Compound & System & Method & Remark & Result \\
\hline
H interstitial in amorphous Ga-Zn-O (Ga:Zn = 1:2) & average over samples & DD-PBE0 & a learned potential made the glass; not checked against measurements & (+1/-1) transition level below the conduction band minimum (most stable site for each charge state, hydride only for charge -1) 0.08 eV; energy separation E$_C$ − E$_T$ for the +1/-1 transition between the lowest-energy sites of the two charge states 0.11 eV \\
F on O's site in amorphous In-Ga-Zn oxide (In:Ga:Zn = 4:1:1) & at an O site originally bonded to Zn at 2.02 Å, In at 2.16 Å, In at 2.16 Å, In at 2.39 Å & HSE06 (relaxed in HSE06) & a learned potential made the glass; not checked against measurements; one site in one model & (+/−) transition level below the conduction band -0.77 eV \\
peroxide defect (q = +2) formed by hole self-trapping in amorphous In-Ga oxide with In:Ga = 3:1 & on atoms at most a few Å from an O site at the VB maximum, starting In–O bond distances 2.05/2.14/2.19 Å & r2SCAN & a learned potential made the glass; not checked against measurements, and a related check on crystals missed; a single hole may be bound too weakly; one site in one model; a lower form of another sort isn't counted & (2+/+) double donor level below the conduction band 0.17 eV; (2+/+) double donor level above the valence band 1.05 eV \\
self-trapped holes (a peroxide at charge +2) in amorphous In-Ga-Zn oxide (In:Ga:Zn = 1:1:2) & on atoms within a few Å of an O site at the top of the valence band, originally bonded to Zn at 1.82 Å, Zn at 1.91 Å, In at 2.14 Å & HSE06 (relaxed in HSE06) & a learned potential made the glass; not checked against measurements, and a related check on crystals missed; one site in one model & (2+/0) transition level below the conduction band 1.82 eV; (2+/0) transition level above the valence band 0.64 eV \\
N occupying the oxygen site in amorphous 5:1:6 In-Ga-Zn oxide & O site with Ga–O = 1.83 Å, Zn–O = 1.90 Å and In–O = 2.20 Å before defect formation & HISS & a learned potential made the glass; not checked against measurements, and a related check on crystals missed; one site in one model & (+/−) transition level below the conduction band 0.33 eV; (+/−) transition level above the valence band 2.59 eV \\
a-In-Ga-Zn-O (In:Ga:Zn = 1:3:2) containing an O_i defect & site forming a peroxide in charge state 0, one O bonded to Ga (1.87 Å) and Zn (2.03 Å), the other to Zn (2.13 Å) and In (2.20 Å) & HSE06 (relaxed in HSE06) & a learned potential made the glass; not checked against measurements, and a related check on crystals missed; one site in one model; includes a lasting rearrangement of the glass & (0/−) acceptor level below the conduction band 0.64 eV; (0/2−) transition level above the valence band 1.78 eV; (0/−) acceptor level above the valence band 2.21 eV \\
molecular O$_2$ at an interstitial site in a-InGaZnO$_4$ & at a site next to a void, relaxing in charge state 0 to triplet O$_2$ with one O–In bond of 2.62 Å and the other O not bonded to any metal & HSE06 & a learned potential made the glass; not checked against measurements, and a related check on crystals missed; one site in one model; includes a lasting rearrangement of the glass & (0/2−) transition level below the conduction band 0.69 eV; (−/2−) double acceptor level below the conduction band 0.73 eV \\
N occupying the oxygen site in amorphous 1:2:1 In-Ga-Zn oxide & O site originally coordinated by three Ga atoms at 1.88, 1.93 and 1.98 Å & r2SCAN & a learned potential made the glass; not checked against measurements, and a related check on crystals missed; a single hole may be bound too weakly; one site in one model; includes a lasting rearrangement of the glass & (0/−) acceptor level below the conduction band 0.91 eV; (0/−) acceptor level above the valence band 0.58 eV \\